First-principles data

Cu(111) (clean surface), surface Cu atom (bonded to 9 Cu, and to Ge of the adsorbate; level with the adsorbate-free surface's top heavy atom) beside intact adsorbed GeCl2, θ = 1.14 nm⁻² / r2SCAN on r2SCAN+rVV10 geometries (remark: at best metastable, as a reacted form is lower) / Bader charge of Cu (ground state) -0.12 e / Bader charge of Cu (with the core hole, counting its charge) 0.38 e